Computed values

Ga3Pt2Rh10La6As9 (C2), dopant pair: middle by r2SCAN meta-GGA -> d_min(Pt–Pt) 4.228 Å